r²SCAN predicts that a neutral missing Sr atom in SrPd2Ga3 (space group P6/mmm) (supercell size: 36 atoms) has a N(E) within ~0.4 eV of EF of 0.464 states/eV per atom.
AM05 gives substitutional Ta on the Sc site in full-Heusler ScPd2Sn (1 out of 8) a N(E) within ~0.4 eV of EF of 0.467 states/eV per atom.
PBEsol predicts that a neutral missing Ca atom in CaMgSc2Zn4 (space group R-3m) (supercell size: 32 atoms) has a N(E) within ~0.4 eV of EF of 0.587 states/eV per atom.
EV93 gives Ba2TiRuO6 (space group Cmmm) a N(E) within ~0.4 eV of EF of 0.262 states/eV per atom, a spin polarization around the Fermi energy of -33.06 % and a maximum site-projected spin moment of 1.343 μ_B.
TASK predicts that neutral interstitial C in Zr3AlC (space group Cmcm) (supercell size: 30 atoms) has a N(E) within ~0.4 eV of EF of 0.508 states/eV per atom.
optB88-vdW gives LaPd4Ga (space group Cmmm) a N(E) within ~0.4 eV of EF of 0.351 states/eV per atom.
LDA gives Rh5PtAl6 (space group Cmmm) a N(E) within ~0.4 eV of EF of 0.327 states/eV per atom.
r²SCAN gives substitutional Zr on the Sc site in YScRhNi (space group F-43m) (1 out of 8) a N(E) within ~0.4 eV of EF of 0.612 states/eV per atom.
HSE12s predicts that a neutral O vacancy (site 2 of 2) in La2IrRhP2O2 (space group P-4m2) (32-atom cell) has a N(E) within ~0.4 eV of EF of 0.349 states/eV per atom.
r²SCAN predicts that neutral interstitial Hf in Ca2HfPt4Ga3 (space group P-4m2) (supercell size: 30 atoms) has a N(E) within ~0.4 eV of EF of 0.473 states/eV per atom.
LDA gives Sb substituting for Te (site 2 of 2) in ZrTe2 (space group P63mc) (1 in 16) (remark: doubtful: the average over energy may be far from the value at the Fermi level itself, and can even change the other way) a N(E) within ~0.4 eV of EF of 0.354 states/eV per atom.
r2SCAN+SOC gives Ni3Pd3AgBi (space group Amm2) a N(E) within ~0.4 eV of EF of 0.846 states/eV per atom, a maximum site-projected spin moment of 0.517 μ_B and a maximum absolute site-resolved orbital moment m_orb of 0.055 μ_B.
rev-vdW-DF2 gives Mg3Y3Pt2Al (space group P31m) a N(E) within ~0.4 eV of EF of 0.698 states/eV per atom.
r2SCAN+D3(BJ) predicts that a neutral O interstitial in Mg8In (space group I4/mmm) (27-atom cell) has a N(E) within ~0.4 eV of EF of 0.372 states/eV per atom.
PBEsol gives a neutral missing vanadium atom (site 1 of 2) in V3Sn (space group P4/mmm) (supercell size: 32 atoms) a N(E) within ~0.4 eV of EF of 1.002 states/eV per atom.
TM gives LaPt2Ag3 (space group P6/mmm) a N(E) within ~0.4 eV of EF of 0.354 states/eV per atom.